{"formula": "H-adsorbed Mo(110) (θ = 3.6 H/nm², initially adsorbate-free surface)", "case": "0.84 nm^2 surface supercell", "xc": "rev-vdW-DF2//r2SCAN+rVV10", "remark": "r2SCAN+rVV10 missed its lab check on level shifts", "work function [eV]": 4.79, "work function change relative to the unmodified surface [eV]": 0.02}
{"formula": "β-Mo2N(001) surface reaction N2H4(ad) + F(ad) → NH2NH(ad) + HF(ad) (Mo/N termination)", "xc": "r2SCAN+rVV10//rev-vdW-DF2", "remark": "not checked against measurements", "reaction energy at infinite separation of the adsorbed species [eV]": 0.85}
{"formula": "amorphous InGaZnO4", "case": "O atom (bonded to 2 In and 1 Zn; 3.59 Å from the defect) at an O vacancy holding one H (charge -1; as H on metal; the missing O was bonded to 1 In, 2 Ga and 1 Zn; nearest metals Ga at 1.8 Å, Ga at 2.1 Å, In at 2.3 Å, Zn at 2.4 Å and In at 3.7 Å)", "xc": "HSE06 on r2SCAN geometries", "remark": "such values missed their lab check; a learned potential made the glass; metals trap two of the electrons, and in HSE06 such forms are almost never as stable as charge +1", "¹⁷O quadrupole coupling constant (C_Q) [MHz]": 5.16}
{"formula": "α-quartz silicon dioxide", "case": "pair made of As replacing Si and As replacing Si, charge +1, spin 1/2, about C1 symmetry, nucleus: O with 2 As at 1.68 to 2.00 Å, 2.0 Å from the atom with the most spin", "xc": "HSE06", "remark": "this charge is never the stable one", "integrated p spin density inside the atomic PAW sphere [electrons]": 0.211}
{"formula": "tetragonal HfO2:Zr (P42/nmc, Zr at 25% of cations)", "case": "zero pressure, one Hf24Zr8O64 SQS", "xc": "LDA", "remark": "not checked against measurements", "orientationally averaged ε_∞": 5.32}
{"formula": "Zr2Ga3", "sg": "Fdd2", "case": "r2SCAN structure, axes c < a < b", "xc": "HSE06 + Boltzmann transport with a constant mean free path", "remark": "the same calculation in r2SCAN missed its lab check", "ordinary Hall effect (OHE) coefficient in a weak a-axis magnetic field at 295 K (negative for electrons) [×10⁻¹⁰ m³/C]": 3.47, "ordinary low-field Hall coefficient R_H for B ∥ b at 295 K (negative for electrons) [×10⁻¹⁰ m³/C]": 1.48, "295 K low-field ordinary Hall coefficient (B along c, electrons negative, holes positive) [×10⁻¹⁰ m³/C]": 9.07, "ordinary Hall coefficient R_0 in the weak-field limit at 295 K, averaged over directions (negative for electron-like carriers) [×10⁻¹⁰ m³/C]": 4.67}
{"formula": "TeCl⁻ + SH dissociation channel of gas-phase TeCl(SH)⁻", "xc": "ωB97M-V//ωB97X-D3(BJ)", "remark": "not checked against measurements", "dissociation energy (T = 0 K) [eV]": 1.87}
{"formula": "180° domain wall on (010) in ferroelectric orthorhombic Pca2_1 ZrO2 with Ta substituted for Zr at the wall", "case": "Pbca-like wall, tetragonal mode reversed, polar layers in registry, charge state +1, defect at (0, 0, 0) in the nonpolar parent cell, one defect per 54 Å² of wall, wall motion with O passing through the cation plane", "xc": "r2SCAN on r2SCAN+rVV10 geometries", "remark": "not checked against measurements; uncorrected for its images' field, which can attract the wall", "E_a for the wall step through the defect, easier direction [eV]": 0.806, "activation energy for the domain wall to step through the defect (harder direction) [eV]": 0.806, "overall activation energy for the domain wall to cross the defect, easier direction [eV]": 0.849, "overall DW propagation barrier across the defect site (harder direction) [eV]": 0.851}
{"formula": "ordered Hf0.5Zr0.5O2", "sg": "Pc, No. 7", "case": "native O interstitial, polar orthorhombic phase, Hf and Zr in alternate (001) planes, charge -2, atom: Zr with 8 O at 2.04 to 2.62 Å, 2.1 Å from the defect", "xc": "r²SCAN", "QTAIM atomic charge of Zr in the ground state [e]": 2.64, "Δq_Bader(Zr) relative to the pristine bulk [e]": -0.03}
{"formula": "monoclinic hafnia", "sg": "P21/c, No. 14", "case": "S replacing O, 3-fold Hf-coordinated O site, mean distance 2.08 Å, total magnetic moment 0 μB for q = +8 and 1 μB for q = +7", "xc": "DD-r2SCAN", "remark": "it has rearranged away from the named sites; the same atoms are lower as another defect; one charge is never the lowest (negative U); an unsure charge correction; such values missed their lab check", "vertical PL energy, conduction band electron captured by the defect at q = +8 [eV]": 2.06}
{"formula": "gaseous SiBr3I", "case": "name: tribromoiodosilane", "xc": "binary-encounter-Bethe (BEB) theory on Hartree-Fock orbitals with an ωB97M-V threshold", "remark": "not checked against measurements", "ionization rate constant K_iz for Maxwellian electrons at T_e = 2 eV [m³/s]": 6.1e-16, "ionization rate constant K_iz for Maxwellian electrons at T_e = 3 eV [m³/s]": 5e-15, "ionization rate constant K_iz for Maxwellian electrons at T_e = 5 eV [m³/s]": 3.2e-14, "ionization rate constant K_iz for Maxwellian electrons at T_e = 10 eV [m³/s]": 1.5e-13}
{"formula": "calcium–molybdenum neutral-atom pair in isolation", "case": "lowest state found, a positive value means Mo is the positive end of the dipole", "xc": "scalar-relativistic r2SCAN", "dipole moment at a separation of 0.25 Å [D]": 2.04, "dipole moment at a separation of 0.3 Å [D]": 0.96, "dipole moment at a separation of 0.35 Å [D]": -1.67, "dipole moment at a separation of 0.4 Å [D]": -1.43, "dipole moment at a separation of 0.45 Å [D]": 1.08, "dipole moment at a separation of 0.5 Å [D]": 1.45}
{"formula": "CF4 adsorbed on Si0.5Ge0.5(100)-(2×1), with one H on each dimer atom", "case": "coverage 0.82 per nm², intact", "xc": "RPBE-D3//r2SCAN+rVV10", "remark": "not checked against measurements; one random arrangement of the alloy", "E_ads (negative for stable adsorption) [eV]": -0.11}
{"formula": "the aqueous cleavage of the Si-N bond of Si(NHSiH3)2F-NHSiH3 (a cluster model of silicon nitride) by H3PO4 with H3O⁺", "case": "3 further explicit waters, etchant at 1 mol/L, its parts already together, associative path", "xc": "LC-ωPBE-D3(BJ)/SMD//B3LYP-D4", "remark": "this method missed its lab check; the change with temperature is unreliable; ωB97M-V's Si-N barriers are far below those from measured etch rates", "log10 of the per-bond transition state theory rate in s⁻¹ at 80 °C with 1 M preformed etchant complex": 8.7, "log10 of the per-bond transition state theory rate in s⁻¹ at 160 °C with 1 M preformed etchant complex": 7.8}
{"formula": "hydroxylated α-Al2O3(0001), with 15.3 bridging OH per nm²", "case": "band of the O-H stretch of hydrogen-bonded OH bonded to two Al (the higher in wavenumber of 2 such; one mode per cell) at the reacting site after the step O-H* + MoCl5 → O-MoCl4* + HCl, 1.4 nm² cell", "xc": "rev-vdW-DF2", "remark": "such values missed their lab check in r2SCAN+rVV10; the product may have lower forms", "harmonic normal-mode frequency [cm^-1]": 3467}
{"formula": "clean NiSi(010) (Pnma setting, b the shortest axis)", "case": "surface Ni atom (bonded to 4 Si, and to 2 C of the adsorbate; 0.2 Å above the adsorbate-free surface's top heavy atom) beside intact adsorbed MgCp2, surface coverage 0.89 nm⁻²", "xc": "r2SCAN on r2SCAN+rVV10 geometries", "remark": "the thin slab distorts; the surface is metastable, as it has a lower form; partly dissociated, with a bond stretched by over 18%; at best metastable, as a reacted form is lower", "Q_Bader of Ni (ground state) [e]": -0.37, "Bader charge of Ni with the core hole (hole charge included) [e]": -0.01}
{"formula": "adsorbed AlCl on the (111) surface of platinum", "case": "cell cross-section 1.29 nm^2", "xc": "r2SCAN+rVV10//rev-vdW-DF2", "remark": "not checked against measurements", "ΔE_ads per adsorbate (mean, 12.4 nm^-2, negative = exothermic) [eV]": -3.36}
{"formula": "Hf0.5Zr0.5O2 (Pca2₁) doped with Ge at 6.25% of the cation sublattice", "case": "single-domain (111) epitaxial film at +1% in-plane biaxial strain, single Hf15Zr15Ge2O64 SQS, 1 ∥ long axis, 3 ∥ polarization defined relative to the fluorite phase", "xc": "LDA", "remark": "not checked against measurements", "stiffness tensor element c44 [GPa]": 84, "stiffness tensor element c55 [GPa]": 70, "stiffness tensor element c66 [GPa]": 112}
{"formula": "H⁻ formation from gaseous MoH5 by electron-induced ion-pair dissociation, leaving a rearranged MoH4⁺ fragment", "xc": "PBE0-D3(BJ)//ωB97X-D3(BJ)", "remark": "not checked against measurements", "0 K thermochemical threshold energy [eV]": 9.35}
{"formula": "Ru_i in amorphous La2Si2O7", "case": "charge state -1, E_F at midgap, averaged over the lowest-energy site of each cell", "xc": "r²SCAN", "remark": "not checked against measurements; a learned potential made the glass", "dissolution energy relative to bulk Ru [eV]": 4.58, "E_sol (ref. free Ru atom) [eV]": -1.69}
{"formula": "Co(CO)3(ads) → Co(CO)2(ads) + CO(ads) on mixed-terminated (Al/Co) CoAl(110)", "xc": "rev-vdW-DF2", "remark": "an earlier saddle may be higher", "d_TS(Co-O), breaking bond [Å]": 2.69, "absolute value of the transition-state imaginary frequency, frozen slab [cm^-1]": 123, "total net Bader charge of the adsorbed species in the TS geometry [e]": -1.09, "ΔE_ZPE‡ for the forward reaction [eV]": -0.05}
{"formula": "beta-silicon nitride", "case": "Zn replacing Si, charge 0, spin 1, about Cs symmetry, nucleus: Si with 4 N at 1.72 to 1.75 Å, 1.75 Å from the atom with the most spin, mean of 2 alike", "xc": "r2SCAN on HSE06 geometries", "remark": "the isotropic part lacks core polarization", "²⁹Si isotropic hyperfine coupling constant [MHz]": 14.2, "axial component b of the ²⁹Si hyperfine tensor (A∥ = a + 2b) [MHz]": 0.14}
{"formula": "gaseous TiCl(NMe2)", "case": "name: chloro(dimethylamido)titanium", "xc": "binary-encounter-Bethe (BEB) theory on Hartree-Fock orbitals with an ωB97M-V threshold", "remark": "not checked against measurements; Hartree-Fock's electronic state may differ from DFT's", "total EI cross section (50 eV) [Å²]": 13.8, "total EI cross section (70 eV) [Å²]": 14.6, "total EI cross section (100 eV) [Å²]": 14.2, "total EI cross section (200 eV) [Å²]": 11.3, "total EI cross section (500 eV) [Å²]": 6.70, "total EI cross section (1000 eV) [Å²]": 4.07}
{"formula": "free-standing (0001) film of 4 cation layers cut from layered hexagonal (P63/mmc) GaN", "case": "indices based on a 3.3 × 3.3 × 4.7 Å unit cell, bare surfaces", "xc": "one-shot HSE06 on r2SCAN+rVV10 orbitals and geometries", "remark": "this method missed its lab check; the k-mesh can miss a band edge", "bulk-referenced ionization potential on the side with the higher vacuum level [eV]": 5.49, "IE from the bulk valence band edge (lower-E_vac face) [eV]": 5.46}
{"formula": "Cu substituting for one Ru atom at a depth of 2.2 Å in Ru/Si-terminated RuSi(110) (CsCl structure)", "xc": "RPBE on rescaled rev-vdW-DF2 geometries", "remark": "the same calculation in rev-vdW-DF2 missed its lab check on pure metals", "substitution energy of Cu for Ru relative to bulk Cu and bulk Ru [eV]": 1.65, "E_seg (vs. equivalent site 4.2 Å deep, negative when this site is preferred) [eV]": -0.52}
{"formula": "Al–Cl bond cleavage (Al(N(CH3)2)2Cl* → Al(N(CH3)2)2* + Cl*) on the Al/Ni termination of NiAl(110)", "xc": "rev-vdW-DF2", "remark": "this method puts whole depositions too far uphill", "reaction energy at infinite separation of the adsorbed species [eV]": 0.74}
{"formula": "bare W(110)", "case": "reaction Mo(CO)6 → Mo(CO)5* + CO* at a full inhibitor layer of hexanethiol (bound by HexSH → C6H13S* + ½ H2; 6.1 per nm²), less one molecule per cell,, 1.48 nm² cell, gas at 10 Pa", "xc": "transition-state theory on r2SCAN+rVV10", "remark": "not checked against measurements; a lower path may exist; from a constrained structure, not a true saddle; the reference layer relaxed to a lower form; the top may be a constrained point on the way into the layer; with estimated vibrations", "Arrhenius E_a of the reaction from the adsorbed state at 250 °C [eV]": 2.89, "log10(A / s⁻¹) for the reaction from the adsorbed state at 250 °C": 10.4, "log10(k/s⁻¹) from the adsorbed state at 250 °C": -17.4, "log10 of the reverse rate constant in s⁻¹ at 250 °C": -25.6, "log10 of the fraction of impinging molecules that react at 250 °C": -30.2}
{"formula": "dipolar dissociation (DD) channel e⁻ + RuH2(CO)2 → H⁻ + [RuH(CO)2]⁺ + e⁻ (gas phase)", "xc": "B2GP-PLYP-D3(BJ)//ωB97X-D3(BJ)", "remark": "not checked against measurements", "0 K thermochemical threshold energy [eV]": 9.84}
{"formula": "TiP-type zirconium monophosphide", "case": "r2SCAN-optimized geometry", "xc": "r2SCAN with spin–orbit coupling + Boltzmann transport with a constant mean free path", "remark": "the same calculation in r2SCAN missed its lab check", "ordinary Hall effect (OHE) coefficient in a weak a-axis magnetic field at 295 K (negative for electrons) [×10⁻¹⁰ m³/C]": -13.6, "295 K low-field ordinary Hall coefficient (B along c, electrons negative, holes positive) [×10⁻¹⁰ m³/C]": -4.88, "ordinary Hall coefficient R_0 in the weak-field limit at 295 K, averaged over directions (negative for electron-like carriers) [×10⁻¹⁰ m³/C]": -10.7}
{"formula": "argon–osmium neutral-atom pair in isolation", "case": "lowest state found, E(AB) − E(A) − E(B)", "xc": "scalar-relativistic Hartree-Fock", "remark": "not checked against measurements", "interaction potential at an internuclear distance of 0.7 Å [eV]": 611.0, "interaction potential at an internuclear distance of 0.8 Å [eV]": 371.6, "interaction potential at an internuclear distance of 0.9 Å [eV]": 230.0}
{"formula": "a single Zn adatom on bare TiN(100)", "xc": "r2SCAN+rVV10", "remark": "this method missed its lab check on barriers; the program warned about an electronic state", "activation energy for adatom hopping along the easiest direction [eV]": 0.035}
{"formula": "boron–iron neutral-atom pair in isolation", "case": "lowest-energy spin-unrestricted solution found", "xc": "scalar-relativistic r2SCAN", "net number of unpaired spins at a separation of 1.4 Å": 3}